Calculated properties

When Si0.5Ge0.5 (alloy, amorphous) is measured, the optical gap is 1.45 eV (film, hydrogenated a-Si,Ge:H, about 50 at.% Ge, glow discharge, Tauc plot).
Task: estimate the rVV10 result for ordered Si0.5Ge0.5 (Iba2, No. 45).
Answer: calculated band gap 0.00 eV

Q: What does LDA give for a 2D slab of Sn2AsBr (Pmn2_1, No. 31) (number of layers: 1) (remark: doubtful: it includes the strain energy of another functional's geometry)?
A: The energy of formation is -0.36 eV/atom.

Q: What does PBE+D3(BJ) give for HfSnS2Se2 (P2/m, No. 10)?
A: The energy of formation is -0.91 eV/atom.

Task: estimate the r2SCAN+rVV10 result for a (010)-oriented surface of TiRuO4 (Cmmm, No. 65) (13.2 Å thick film).
Answer: work function 6.01 eV